DFT results

Sn2Cd6Se6TeS (space group Imm2, no. 44) by DFT-PBEsol → volume 23.4 Å³/atom
Al6AsN5 (space group P31m) by DFT-PBEsol → computed minimum direct band gap 2.768 eV
Mg3NbAu4 (space group P4/mmm, no. 123), +1% (001) biaxial strain by DFT-PBEsol → volume 17.2 Å³/atom
SnPtS4 (space group P-4m2, no. 115), +2% [001] uniaxial strain by DFT-HSE06 → computed E_gap 2.29 eV
U2Zr (space group P6/mmm, no. 191) by WC → computed E_gap 0.00 eV
W6NiGa (space group Pm-3), +3.6% biaxial strain in the (110) plane, other dimensions held by OFR2 → density of states N(E) averaged over approximately E_F ± 0.2 eV 0.635 states/eV per atom
arsenic monosulfide (AsS) (space group P63mc, no. 186) by DFT-r2SCAN → density of states N(E) averaged over approximately E_F ± 0.2 eV 0.781 states/eV per atom, Fermi velocity averaged over the Fermi surface 3.856 10⁵ m/s
In2GaP2As (space group Immm, no. 71), at p = 10 GPa by PET-OMat-S (machine-learned potential) → volume 18.5 Å³/atom